Computed values

r2SCAN+rVV10 predicts that In4Se3S (space group P63mc) has a volume of 28.7 Å³/atom.
r²SCAN predicts that MgBeS<sub>2</sub> (magnesium beryllium sulfide) (space group Cm, no. 8) has a volume of 18.2 Å³/atom.